With HISS, we obtain for O_i near the SiO<sub>2</sub>/GaN interface, both polar faces of GaN (0.2 Å into the GaN from interface 1, the Ga face, (0001), of GaN against SiO2, bonded to 2 Ga + 1 N at charge +2, bonded to 3 Ga at charge -2) (remark: one site in one model; the same calculation in HSE06 missed its lab check) a (+1/0) charge transition level above the VBM of GaN of 0.98 eV and a (0/-2) charge transition level above the VBM of GaN of 2.78 eV.